First-principles data

LaCr(PO4)2 (space group P-3, no. 147) was studied in r2SCAN+U, where its magnetization M equals 0.25 Bohr magnetons per atom. Within DFT (r2SCAN), Ti8GaSb2 (space group C2/m, no. 12) is found to have a Sb 5s orbital occupancy per atom of 1.5, a mean energy of the filled antimony 5s states measured from the Fermi level of -10.40 eV, a Sb 5p orbital occupancy per atom of 3.8 and a mean energy of the filled antimony 5p states measured from the Fermi level of -3.80 eV. Within r2SCAN+U, MnNbO4 (space group I-4m2, no. 119) is found to have a plasma frequency ωp of 0.27 eV, a root mean square (RMS) electron velocity on the Fermi surface of 1.40 ×10⁵ m/s, a min. plasma freq. of 0.18 eV, a Drude plasma energy (maximum over directions) of 0.31 eV and a transport spin polarization Pt of 100 %. Within r2SCAN+rVV10, C4H18Cl2CuN10O2 (space group P-1, no. 2) is found to have a principal EFG component Vzz at the Cu site of -3.10 ×10²¹ V/m², an EFG asymmetry parameter η at the Cu site of 0.76, an absolute value of the nuclear quadrupole coupling constant of copper of 16.5 MHz and a maximum copper nuclear quadrupole resonance (NQR) frequency of 9.02 MHz. Ag2SnTe2 (space group Pm, no. 6) was studied in r2SCAN+rVV10, where its calculated minimum direct band gap equals 0.54 eV and its calculated Eg^SOC equals 0.23 eV. YSc2N3 (space group Immm, no. 71) was studied in r2SCAN shifted to the HSE06 gap, where its zero-frequency electronic refractive index equals 2.95, its electronic dielectric constant equals 8.68, its RI at 589 nm equals 3.33, its zero-frequency electronic birefringence Δn(0) equals 0.044, its double refraction for 589 nm light equals 0.194 and its absorption threshold for vertical transitions at α = 1 μm⁻¹ equals 1.59 eV. Hf2TaFe5B2 (space group P4/mbm) was studied in DFT (r2SCAN), where its Hf 5d orbital occupancy per atom equals 3.1, its mean energy of the filled hafnium 5d states measured from the Fermi level equals -2.73 eV, its Ta 5d orbital occupancy per atom equals 4.0, its mean energy of the filled tantalum 5d states measured from the Fermi level equals -2.81 eV, its Fe 3d orbital occupancy per atom equals 6.9 and its mean energy of the filled iron 3d states measured from the Fermi level equals -1.92 eV. Ni8RhIr2 (space group C2/m) was studied in DFT (r2SCAN), where its density of states at the Fermi level equals 1.04 per eV per atom. LiTi2N3 (space group Immm, no. 71) was studied in DFT (r2SCAN), where its a-axis hole effective mass equals 0.17 m0, its hole effective mass along the b axis equals 0.37 m0 and its mh* along c equals 0.87 m0. Y8PdAu2 (space group C2/m, no. 12) was studied in DFT (r2SCAN), where its enthalpy of formation equals -0.50 eV/atom. NiAu2F8 (space group C2) was studied in r2SCAN+U+rVV10, where its calculated minimum direct band gap equals 2.41 eV and its calculated Eg^SOC equals 2.16 eV. Within DFT (r2SCAN), osmium disilicide (space group C2/m, no. 12) is found to have a shortest Si–Si bond length of 2.28 Å and a NN Os–Si separation of 2.44 Å. Within r2SCAN+rVV10, C8H10CuNS (space group R3, no. 146) is found to have a NN H–C separation of 1.08 Å, a shortest C–C bond length of 1.39 Å, a NN N–C separation of 1.46 Å, a NN C–S separation of 1.77 Å and a NN N–Cu separation of 2.14 Å. LaScCo4B4 (space group P4/mmm) was studied in DFT (r2SCAN), where its compression modulus equals 168 GPa. Within DFT (r2SCAN), CeTcSi (space group Pnma, no. 62) is found to have a Ce 5d orbital occupancy per atom of 2.6, a mean energy of the filled cerium 5d states measured from the Fermi level of -2.34 eV, a Ce 4f orbital occupancy per atom of 1.0, a mean energy of the filled cerium 4f states measured from the Fermi level of -0.86 eV, a Tc 4d orbital occupancy per atom of 6.2 and a mean energy of the filled technetium 4d states measured from the Fermi level of -2.11 eV. C3H9Cl4SSb (space group C2/c) was studied in r2SCAN+rVV10, where its electron effective mass equals 2.20 m0. Within r2SCAN+rVV10, NaBi (space group P4/mmm, no. 123) is found to have an absorption cross section per unit volume of a small sphere in water from 400 to 700 nm of 10 μm²/μm³ and an absorption cross section per unit volume of a small sphere in water from 700 to 1350 nm of 5.4 μm²/μm³. Cs2Cu2Te3 (space group P-1, no. 2) was studied in r2SCAN+rVV10, where its effective mass of holes at an angle of 14° to [110] equals 0.80 m0, its effective mass of holes at an angle of 8° to [1−10] equals 1.5 m0 and its hole effective mass at 4° from the normal to the ab plane equals 5.6 m0. Cu3Ag (space group Pmma) was studied in DFT (r2SCAN), where its CIELAB lightness L* equals 86, its CIELAB a* (+ red, − green) equals 2, its CIELAB b* equals 10 and its chroma in the CIE L*a*b* colour space equals 10. Within hybrid DFT (HSE06), La2ZrPt3Si4 (space group P-4m2) is found to have a calculated bandgap of 0.00 eV. Within DFT (r2SCAN), ZrNb3Mn8 (space group Cm, no. 8) is found to have a shear modulus G of 89.5 GPa, a modulus of elasticity in tension of 206 GPa, a Poisson coefficient of 0.15, a theoretical density of 7.39 g/cc, a bulk modulus −V(∂P/∂V) of 98.1 GPa and a universal anisotropy factor AU of 0.06. Rb3Tl2S4 (space group C2/c, no. 15) was studied in r2SCAN+rVV10, where its Fermi-level density of states g(EF) in the presence of SOC equals 0.38 per eV per atom. YMg5Ag6 (space group P2/m, no. 10) was studied in DFT (r2SCAN), where its ⟨V_Bader⟩(Y) equals 15.9 Å3, its ⟨V_Bader⟩(Mg) equals 6.6 Å3 and its ⟨V_Bader⟩(Ag) equals 30.3 Å3. Within r2SCAN+U, CuCrIrO6 (space group Cc) is found to have a Cu 3d orbital occupancy per atom of 9.2, a mean energy of the filled copper 3d states measured from the valence band edge of -3.83 eV, a Cr 3d orbital occupancy per atom of 3.9, a mean energy of the filled chromium 3d states measured from the valence band edge of -3.49 eV, an Ir 5d orbital occupancy per atom of 6.2 and a mean energy of the filled iridium 5d states measured from the valence band edge of -4.83 eV.